When Cu substituted for Si at the (211) twin boundary of C11b-type MoSi2 (one solute atom per 0.85 nm²) is calculated with DFT (PBEsol) (remark: not checked against measurements), the solute segregation energy to the energetically preferred site from a substitutional site in bulk MoSi2 (negative if bound) is -0.87 eV.